First-principles data

Crystal & Symmetry & Case & Functional & Remark & Change in the work function from the clean surface's [eV] \\
\hline
Co & Fm$\bar{3}$m & In solute atom at the (111) surface, unreconstructed stepped (332) surface, 11.3 Å wide terraces, close-packed B steps with triangular microfacets, one first-layer Co at the step bottom replaced by In every 7.3 Å along the step & PBEsol & converged only to about 0.04 eV & 0.01 \\
W & Im$\bar{3}$m & atomic C_ads on the (110) face, surface: vicinal (5 4 $\bar{1}$), unreconstructed, step direction: [1$\bar{1}$1], terrace width: 11.6 Å, coverage: 1 C per 8.2 Å of step, site: terrace center, W neighbors: 3 (terrace) & PBEsol & converged only to about 0.04 eV & 0.09 \\
Cu & Fm$\bar{3}$m & atomic B_ads on the (111) face, boron adsorbed in the middle of a 12.4 Å wide terrace of unreconstructed vicinal (557), coordinated to 4 Cu of that terrace, at a coverage of one per 7.6 Å of close-packed type-A step with a square microfacet & PBEsol & converged only to about 0.04 eV & 0.08 \\
Pt & Fm-3m & solute Fe on the (111) surface, unreconstructed, with the B step (close-packed, with a triangular microfacet), on the vicinal (332) surface with terraces 12.8 Å wide, one Fe per 8.3 Å of step, with Fe in place of a top-layer Pt atom at the step's foot & PBEsol & converged only to about 0.04 eV & -0.03 \\
Rh & Fm$\bar{3}$m & atomic N_ads on the (111) face, unreconstructed vicinal (332), close-packed B-type steps (triangular microfacet), terrace width 12.3 Å, one N per 8.0 Å of step length, N in an fcc site at the step, bound to 2 step-edge and 1 terrace Rh & PBEsol & converged only to about 0.04 eV & 0.28 \\